{"formula": "hexagonal MoSi₂", "xc": "DFT (PBEsol)", "remark": "doubtful: the gap is so narrow that the bands may be crossed or inverted", "calculated bandgap energy [eV]": 0.04}